Co1 Mn2 O3 in Immm, biaxial ε_∥ = -0.8%, (001) plane by DFT-LDA → average DOS within approximately ±0.2 eV of the Fermi level 0.602 states/eV per atom, spin polarization ratio near the Fermi energy 3.18 %, max. atomic spin moment m_s 4.337 Bohr magnetons